DFT results

AlB3P4 (space group Pmm2) | PBE+D4 | calculated smallest direct gap: 0.655 eV